TaNb2W [P2/m] by DFT (r2SCAN) → volume per atom 17.4 Å³/atom
potassium gold hydride KAuH [C2/m, no. 12] by DFT (r2SCAN) → electron density-of-states effective mass 0.68 m0, conduction band effective density of states N$_{c}$ at 300 K 1.4e+19 cm⁻³, energy separation between the two lowest conduction bands 1.85 eV, hole effective mass 0.90 m0, m$_{h}$* (DOS) 1.8 m0, effective density of states for holes at T = 300 K 5.8e+19 cm⁻³
Mn-Ni-Cu compound MnNiCu$_{2}$ [P4/mmm, no. 123] by DFT (r2SCAN) → D(E$_{F}$) 0.24 per eV per atom
ScCu2AgGa2 [P-3m1] by DFT (r2SCAN) → real part of the dielectric constant at a wavelength of 633 nm -9.4, imaginary part of the dielectric function at 633 nm 11
Sc-Mg-Ni compound Sc$_{4}$MgNi [F$\bar{4}$3m, no. 216] by DFT (r2SCAN) → D(E$_{F}$) 0.97 per eV per atom
KNbOBr$_{2}$Cl$_{2}$ [C2, no. 5] by r²SCAN+rVV10 → volume per atom 25.8 Å³/atom
Na$_{2}$CdSi$_{2}$S$_{6}$ [Cc, no. 9] by r²SCAN shifted to the HSE06 gap → refractive index n at 23° from [100] (λ = 589 nm) 2.15, b-axis refractive index at 589 nm 2.17, refractive index at 32° from [001] at a wavelength of 589 nm 2.17
Sc-Ir-Zn-Al compound Sc$_{4}$IrZn$_{2}$Al [R$\bar{3}$m, no. 166] by DFT (r2SCAN) → size of the Al NMR quadrupolar coupling C$_{Q}$ 3.05 MHz, frequency of the uppermost Al NQR line 0.915 MHz